{"compound": "Mn2AlF9", "space_group": "C2/c", "method": "PBE+U", "formation energy from the elements [eV/atom]": -3.13}
{"compound": "PbNiHfO4", "space_group": "I4mm", "method": "rVV10", "formation energy from the elements [eV/atom]": -1.95}
{"compound": "ordered Si0.5Ge0.5O2", "space_group": "Cmmm, orthorhombic", "method": "PBEsol", "formation energy from the elements [eV/atom]": -2.22}
{"compound": "CuGaSn2O6", "space_group": "R3, rhombohedral", "method": "AM05", "remark": "doubtful: it includes the strain energy of another functional's geometry", "formation energy from the elements [eV/atom]": -1.34}
{"compound": "TiHfCN", "space_group": "P3m1, trigonal", "method": "PBE", "formation energy from the elements [eV/atom]": -0.77}
{"compound": "Cu2AsBr", "space_group": "R3m, rhombohedral", "method": "LDA", "formation energy from the elements [eV/atom]": -0.06}
{"compound": "WO3", "space_group": "Im-3", "method": "LAK", "remark": "doubtful: it includes the strain energy of another functional's geometry", "formation energy from the elements [eV/atom]": -2.33, "observed": "WO3 (P21/c): formation enthalpy = -201.45 kcal/mol, or -2.1839 eV/atom (298 K, yellow form)"}
{"compound": "CdMnSeTe", "space_group": "Cm, monoclinic", "method": "PBEsol", "formation energy from the elements [eV/atom]": -0.24}
{"compound": "W5MoN6", "space_group": "Pmm2", "method": "PW91", "remark": "doubtful: it includes the strain energy of another functional's geometry", "formation energy from the elements [eV/atom]": -0.17}
{"compound": "V2IrNiSi2", "space_group": "R3m, rhombohedral", "method": "PBE", "remark": "doubtful: it includes the strain energy of another functional's geometry", "formation energy from the elements [eV/atom]": -0.44}
{"compound": "IrNiGeSi", "space_group": "P21/m", "method": "PBEsol", "remark": "doubtful: it includes the strain energy of another functional's geometry", "formation energy from the elements [eV/atom]": -0.51}
{"compound": "SnGeO3", "space_group": "R32, rhombohedral", "method": "MACE-MPA-0+D3(BJ) (machine-learned potential)", "formation energy from the elements [eV/atom]": -1.45}